{"compound": "purple plague", "space_group": "Fm-3m, cubic", "system": "zinc impurity atoms dissolved, element-rich limits at μi = μi(pure element) or where a vacancy formation energy reaches zero, other compounds neglected", "method": "RPBE on r2SCAN geometries", "remark": "the same calculation in r2SCAN missed its lab check", "equilibrium activation energy Q for diffusion via Al vacancies in the Au-rich limit, measured from its lowest-energy site [eV]": 1.73, "activation energy for Al-vacancy-mediated diffusion at equilibrium under Al-rich conditions, referenced to the most stable site [eV]": 2.50}